DFT results

sublimation 1/4 K4(OSiMe3)4(s) → KC3H9OSi(g), molecular solid, F4̄3c, 2 f.u. per primitive cell; rev-vdW-DF2 (remark: this method missed its lab check on differences between like compounds; probably too high, as the crystal has no thermal expansion or disorder); subl. entropy (298 K, 1 bar): 207 J/(mol K)
solid Ti(C9H19O4Si2)2(OSiMe3)2 (C9H19O4Si2 has SMILES C[Si](C)(C)OC(=O)C=C([O-])O[Si](C)(C)C), molecular solid, C2/c, 2 f.u. per primitive cell, assumed isostructural with the zirconium analogue; rev-vdW-DF2 (remark: this method missed its lab check on differences between like compounds; probably too high, as the crystal has no thermal expansion or disorder); subl. entropy (298 K, 1 bar): 285 J/(mol K)
sublimation Au2(C10H17N2)2(s) → Au2(C10H17N2)2(g) (C10H17N2 has SMILES CC1(C)CC2CC(C)(C)[N-]C2=N1), crystal type: molecular, space group: Pbca, formula units per cell: 4; rev-vdW-DF2 (remark: this method missed its lab check on differences between like compounds; probably too high, as the crystal has no thermal expansion or disorder); subl. entropy (298 K, 1 bar): 228 J/(mol K)
solid Al2Ni(acac)4(OiPr)4, molecular crystal, space group Ccce, 2 formula units per primitive cell; rev-vdW-DF2 (remark: this method missed its lab check on differences between like compounds; probably too high, as the crystal has no thermal expansion or disorder; a very soft mode may overstate the entropy and pressure); subl. entropy (298 K, 1 bar): 319 J/(mol K)